Computed values

Within rev-vdW-DF2, the band of the bend of OH bonded to two Hf (the lower in wavenumber of 2 such; one mode per cell) at the reacting site before the step OH* + aniline → NHPh* + H2O on hydroxylated m-HfO2(-111) with 2.3 terminal and 2.3 bridging OH groups per nm² (1.3 nm² cell) (remark: not checked against measurements) is found to have an IR intensity per cell from the dynamic dipole normal to the surface of 29 km/mol. Within DFT-r2SCAN, an N dangling bond (backed by three Ga) with S in place of the N near the interface of SiO2 on the polar faces of GaN (1.0 Å into the GaN from interface 2, the N face, (000-1), of GaN against SiO2) (remark: one site in one model; shallow levels aren't counted) is found to have a charge state with the lowest formation energy at every Fermi level in the GaN gap of 0.00 e. the gas-phase dissociative electron attachment e⁻ + MgFCl → MgF + Cl⁻ was studied in ωB97M-V//ωB97X-D3(BJ) (remark: not checked against measurements), where its thermochemical reaction threshold ΔE(0 K) equals 1.21 eV. An N atom (in C6H23HfN6Ti; bonded to H, Ti and Hf; donating an H bond to N) of the adsorbed product of the step Hf-N-H* + Ti(NMe2)4 → Hf-N-Ti(NMe2)3* + HNMe2 (earlier: HfCl4 binds at N-H and loses Cl as HCl, then NH3 replaces the grafted group's Cl with NH2, releasing HCl (three times)) on NH2/NH-terminated β-Si3N4(0001) with 6.0 NH2 nm⁻² and 6.0 NH nm⁻² (coverage 0.67 per nm²) was studied in r2SCAN ΔSCF on r2SCAN+rVV10 geometries (remark: its lab check passed, but had no case like this; the product may have lower forms), where its BE(N 1s) relative to E_vac of the surface prior to adsorption (single-line experimental calibration) equals 399.34 eV, its ΔBE(N 1s) vs. the substrate peak equals -1.08 eV, its N 1s CLS in the initial-state approximation, relative to the substrate peak equals -0.68 eV and its final-state term of ΔE_B(N 1s) relative to the substrate peak equals -0.40 eV. Within DFT-HSE06, interstitial B in zinc-blende GeSi [F-43m] (remark: the guest may have taken a host atom's site; this charge state isn't settled) is found to have a minimum B–Si interatomic distance in charge state +1 of 2.05 Å. Within scalar-relativistic r2SCAN, a free pair of neutral potassium and iodine atoms (lowest electronic state found, relative to the separate atoms) (remark: not checked against measurements) is found to have an energy relative to the separated atoms at R = 0.25 Å of 10359.3 eV, an energy relative to the separated atoms at R = 0.3 Å of 6794.9 eV, an energy relative to the separated atoms at R = 0.35 Å of 4584.7 eV, an energy relative to the separated atoms at R = 0.4 Å of 3224.3 eV, an energy relative to the separated atoms at R = 0.45 Å of 2350.5 eV and an energy relative to the separated atoms at R = 0.5 Å of 1766.6 eV. Within transition-state theory on optB88-vdW//r2SCAN+rVV10, the reaction O-H* + Ru(tmm)(CO)3 → O-Ru(CO)3(tmm·H)* (Ru(tmm)(CO)3 = tricarbonyl(trimethylenemethane)ruthenium) at a full inhibitor layer of aniline (bound by aniline → C6H6N* + H*; 1.4 per nm²), less one molecule per cell, on dried amorphous SiO2, with strained, exposed Si and 1.4 free OH per nm² (1.45 nm² cell, gas at 10 Pa) (remark: not checked against measurements; one patch of a glass that a learned potential made; the product can fall back, so it assumes a further step that takes 1 s; the slab has a lower form; with estimated vibrations) is found to have a log10 of the net rate per site in s⁻¹ at 150 °C, ignoring competing reactions of -4.0, a log10 of the net rate per site in s⁻¹ at 250 °C, ignoring competing reactions of -4.2 and a log10 of the net rate per site in s⁻¹ at 350 °C, ignoring competing reactions of -5.7. Within DFT-r2SCAN, a Ga atom (neighbours O at 1.86, 1.88, 2.14, 2.14 and 2.33 Å; nearest metal Ga at 2.68 Å; 3.41 Å from the defect) at an O vacancy holding one H (charge 0; as H on metal; the missing O was bonded to 2 Ga; nearest metals Ga at 1.8 Å, Ga at 2.5 Å, Zn at 2.7 Å, Ga at 2.8 Å and Zn at 3.0 Å) in amorphous In-Ga-Zn-O (In:Ga:Zn = 1:4:1) (remark: a learned potential made the glass; this form is never the stable one in HSE06) is found to have an atomic s spin population ρ_s in the PAW sphere of 0.030 electrons, a spin-up minus spin-down p occupancy of the atom's PAW sphere of 0.027 electrons and a d-projected spin population within the atomic PAW sphere of 0.015 electrons. the reaction Ir(Me-amd)* + O* → Ir* + CH3NC(CH3)(O)NCH3* on Ir(111) (Me-amd: N,N'-dimethylacetamidinate) was studied in harmonic transition-state theory on optB88-vdW//rev-vdW-DF2 (remark: the same calculation in rev-vdW-DF2 missed its lab check on barriers; the saddle is only one stage's, and another may be higher; DFT didn't follow the whole path), where its 200 °C forward rate constant per site at unit coverages, log10(k/s⁻¹) equals -6.0, its 300 °C forward rate constant per site at unit coverages, log10(k/s⁻¹) equals -3.1, its 400 °C forward rate constant per site at unit coverages, log10(k/s⁻¹) equals -1.1 and its common logarithm of the rate constant of the back reaction in s⁻¹ per site, at 300 °C and unit coverages equals 9.1. an isolated pair of neutral B and Br atoms (lowest electronic state found, head-on collision, by centre-of-mass energy) was studied in scalar-relativistic ωB97M-V (remark: not checked against measurements), where its r_min(E = 1000 eV) equals 0.3589 Å and its r_min(E = 3000 eV) equals 0.2143 Å. An O atom (bonded to 1 In and 3 Zn; 3.26 Å from the defect) at an O vacancy holding one H (charge -1; as H on metal; the missing O was bonded to 1 In and 3 Zn; nearest metals Zn at 1.5 Å, Zn at 1.8 Å, In at 2.0 Å, Zn at 2.5 Å and Zn at 3.1 Å) in amorphous InZnO_x (In/Zn = 1/3) was studied in LAK on r2SCAN geometries (remark: such values missed their lab check; a learned potential made the glass; it may ionize in a larger cell; metals trap two of the electrons, and in HSE06 such forms are almost never as stable as charge +1; the sign means little, as η is near 1), where its ¹⁷O quadrupole coupling constant (C_Q) equals 2.97 MHz. Within r2SCAN-D4//ωB97X-D3(BJ), the unimolecular decomposition of SiOCl(g) to SiCl(g) and O(g) (remark: not checked against measurements) is found to have a ΔE_diss(0 K) of 5.82 eV.